Computed values

We ran r2SCAN ΔSCF on r2SCAN+rVV10 geometries on a surface Ti atom (bonded to 5 N, and to Si of the adsorbate; level with the adsorbate-free surface's top heavy atom) beside the adsorbed product of the step SiH(NMe2)3 → SiH(NMe2)2* + NMe2* on bare TiN(100) (coverage 0.86 per nm²) (remark: its lab check passed, but had no case like this; the program warned about the relaxation's electronic state; its calibration, in a metal, may not carry over; the product may have lower forms) and found that its BE(Ti 2p3/2) relative to the Fermi edge with single-line experimental calibration is 454.78 eV.